When rhombohedral calcium nickel fluoride CaNiF₆ (R3̄, rhombohedral) (+3.6% isotropic strain within the (112̄0) plane) is calculated with DFT-PBEsol, the median optical transition energy is 4.814 eV, the strain energy E_s is 4.323 meV per atom and the average in-plane stress (tensile positive) is 1.953 GPa.

When chalcopyrite copper gallium diselenide (-1.6% isotropic strain within the (110) plane) is calculated with DFT-r2SCAN, the median optical transition energy is 4.410 eV, the strain energy E_s is 4.834 meV per atom and the average in-plane stress (tensile positive) is -2.171 GPa.

We ran DFT-PBEsol on Sc2O3 (P63mc) (at 12 GPa) and found that its median optical transition energy is 6.908 eV.

When rhombohedral CdZnCaTeO₆ (R3, rhombohedral) is calculated with SCAN, the median optical transition energy is 9.443 eV.

When orthorhombic scandium chloride (Pmmn, orthorhombic) (same cell size and shape as YCl₃) is calculated with optPBE-vdW, the median optical transition energy is 6.264 eV.

When tetragonal thallium zinc fluoride Tl₂ZnF₄ (I4/mmm, tetragonal) (-1% isotropic strain within the (001) plane) is calculated with HSE06+BSE, the median optical transition energy is 6.533 eV.

When tetragonal Cu₂BeGeS₄ (I4̄, tetragonal) (-1.5% isotropic strain within the (001) plane) is calculated with DFT-r2SCAN, the median optical transition energy is 5.531 eV, the strain energy E_s is 3.239 meV per atom and the average in-plane stress (tensile positive) is -1.922 GPa.

When trigonal Zn₈S₅Se₂Te (P3m1, trigonal) (+1.5% isotropic strain within the (0001) plane) is calculated with DFT-PBEsol, the median optical transition energy is 5.432 eV, the strain energy E_s is 3.560 meV per atom and the average in-plane stress (tensile positive) is 2.028 GPa.

When monoclinic tin lead oxide Sn₃PbO₈ (Pm, monoclinic) (-1% isotropic strain within the (001) plane) is calculated with DFT-PBEsol, the median optical transition energy is 7.115 eV, the strain energy E_s is 1.599 meV per atom and the average in-plane stress (tensile positive) is -2.000 GPa.

When rhombohedral mercury tungsten fluoride HgWF₆ (R3̄, rhombohedral) is calculated with DFT-PBEsol, the median optical transition energy is 6.051 eV.

We ran DFT-r2SCAN on thortveitite-type Mg2As2O7 (C2/m) (-1% uniaxial strain along [010]) and found that its median optical transition energy is 11.23 eV, its strain energy E_s is 0.504 meV per atom and its uniaxial stress σ (positive in tension) is -1.165 GPa.

We ran DFT-r2SCAN on SrCuSF (P4/nmm) (-1.2% uniaxial strain along [001]) and found that its median optical transition energy is 6.820 eV, its strain energy E_s is 0.626 meV per atom and its uniaxial stress σ (positive in tension) is -0.848 GPa.

We ran rev-vdW-DF2 on tetragonal Bi₂CuAuO₂S₂ (P4̄m2, tetragonal) and found that its median optical transition energy is 3.655 eV.

When chalcopyrite silver gallium selenide (under +3.38% shear between [001] and [110]) is calculated with rSCAN, the median optical transition energy is 4.780 eV, the strain energy E_s is 1.932 meV per atom and the shear stress τ is 0.785 GPa.

We ran DFT-PBEsol on monoclinic Al₃AsS₃ (Cm, monoclinic) and found that its median optical transition energy is 5.598 eV.

We ran DFT-r2SCAN on trigonal Al₂B₆N₅P₃ (P3m1, trigonal) (-1% axial strain in the [11̄00] direction) and found that its median optical transition energy is 7.732 eV, its strain energy E_s is 1.165 meV per atom and its uniaxial stress σ (positive in tension) is -3.839 GPa.

We ran DFT-PBEsol on monoclinic Al₄InBAs₆ (Cm, monoclinic) and found that its median optical transition energy is 4.020 eV.

When chalcopyrite cadmium germanium phosphide (+2.4% isotropic strain within the (110) plane) is calculated with DFT-PBEsol, the median optical transition energy is 3.280 eV, the strain energy E_s is 10.92 meV per atom and the average in-plane stress (tensile positive) is 3.290 GPa.

When rhombohedral Bi₂CaGeO₆ (R3, rhombohedral) is calculated with DFT-r2SCAN, the median optical transition energy is 6.533 eV.

We ran DFT-r2SCAN on rhombohedral magnesium lanthanum hafnium oxide MgLa₂HfO₆ (R3, rhombohedral) (same cell size and shape as MgY₂HfO₆) and found that its median optical transition energy is 9.180 eV.

We ran DFT-PBEsol on tetragonal strontium orthostannate (P4₂/ncm, tetragonal) (+0.5% axial strain in the [001] direction) and found that its median optical transition energy is 8.394 eV, its strain energy E_s is 0.141 meV per atom and its uniaxial stress σ (positive in tension) is 0.747 GPa.

When orthorhombic germanium dioxide (Pbca, orthorhombic) is calculated with TPSS, the median optical transition energy is 10.40 eV.

When trigonal HfLaSbO₆ (P312, trigonal) (-1% isotropic strain within the (112̄0) plane) is calculated with DFT-r2SCAN, the median optical transition energy is 9.504 eV, the strain energy E_s is 2.120 meV per atom and the average in-plane stress (tensile positive) is -2.035 GPa.

We ran r²SCAN-L on tetragonal calcium indium oxide Ca₃In₂O₆ (I4/mmm, tetragonal) (P = 3 GPa) and found that its median optical transition energy is 7.360 eV.